DFT results

monoclinic HfO2, substitutional Sn on the Hf site adjacent to substitutional Y on the Hf site (Sn_Hf–Y_Hf), charge 0, spin 1/2, about C1 symmetry, nucleus: O with 3 Hf at 2.04 to 2.13 Å, 2.77 Å from the atom with the most spin; DD-PBE0 on HSE06 geometries; isotropic ¹⁷O hyperfine coupling a: -3.53 MHz; axial ¹⁷O hyperfine coupling b (A∥ = a + 2b): -4.20 MHz; quadrupole coupling eQVzz/h of ¹⁷O: 0.76 MHz; net spin on the atom (in its Voronoi cell): 0.023 electrons
monoclinic ZrO2, substitutional Sc on the Zr site adjacent to substitutional Ti on the Zr site (Sc_Zr–Ti_Zr), charge 0, spin 1/2, about C1 symmetry, nucleus: O with 3 Zr at 2.04 to 2.18 Å, 2.9 Å from the atom with the most spin; r2SCAN on HSE06 geometries (remark: a lower, rearranged state exists; in a test radical the isotropic part was over 25% off the all-electron value); isotropic ¹⁷O hyperfine coupling a: -6.00 MHz; axial ¹⁷O hyperfine coupling b (A∥ = a + 2b): -6.45 MHz